Calculated properties

DFT-PBEsol predicts that WPd4Au (Pmmm) has a density of states within about 0.2 eV of the Fermi level of 0.559 states/eV per atom, a shear modulus (Hill average) of 85.40 GPa, a Young's modulus (Hill average) of 227.3 GPa, a Poisson's ratio (Hill average) of 0.331, a longitudinal speed of sound in a polycrystal of 4.761 km/s and a transverse speed of sound in a polycrystal of 2.393 km/s. BLYP gives the (110) surface of Y2IrNi (Fm-3m) (7.1 Å film) a density of states within about 0.2 eV of the Fermi level of 0.659 states/eV per atom. vdW-DF-cx predicts that La5RuSe4 (I4/m) has a density of states within about 0.2 eV of the Fermi level of 0.882 states/eV per atom. rVV10 predicts that a sheet of HfTi2Te6 (hafnium titanium telluride) (P-31m) (2-layer) has a density of states within about 0.2 eV of the Fermi level of 0.480 states/eV per atom. BLYP predicts that a (100) slab of intermetallic YTi2Al4 (I4/mmm) (slab thickness = 6.8 Å) has a density of states within about 0.2 eV of the Fermi level of 1.199 states/eV per atom. DFT (r2SCAN) gives the (10-10) surface of Mg2Pd3Sb (P-3m1) (3.9 Å film) a density of states within about 0.2 eV of the Fermi level of 0.525 states/eV per atom. hybrid DFT (HSE06) predicts that a (10-11) film of intermetallic PtAg2 (~11 Å thick ({511} of the parent cubic lattice), outermost Ag replaced by Cu) has a density of states within about 0.2 eV of the Fermi level of 0.288 states/eV per atom. hybrid DFT (HSE06) gives a (100) slab of intermetallic MgPt2Al (I4/mmm) (slab thickness = 4.1 Å) (remark: doubtful) a density of states within about 0.2 eV of the Fermi level of 0.403 states/eV per atom.